DFT results

ordered Al0.5In0.5As0.25Sb0.75 in #35 by HSE03 (remark: doubtful: it includes the strain energy of another functional's geometry) -> excess enthalpy over a mechanical mixture of P-43m In4AsSb3 and P-43m Al4AsSb3 8.095 meV/atom